First-principles data

Nd2Zn5Pb (Cmcm, orthorhombic) was studied in r2SCAN meta-GGA, where its average Nd Bader charge equals 1.46 e, its average Zn Bader charge equals -0.35 e and its average Pb Bader charge equals -1.19 e. Within r²SCAN+rVV10, Sr5Sb3O (I4/mcm) is found to have an ab-plane effective electron mass of 0.74 m0 and an effective electron mass in the c direction of 34 m0.